MgZnCd3O5 (Cm) by PBEsol -> ρ 5.926 g/cc, average nearest-neighbor distance ⟨dNN⟩ 2.033 Å, a-axis length 11.46 Å, lattice constant b 3.398 Å, lattice parameter c 8.416 Å, β (conventional cell) 119.9 deg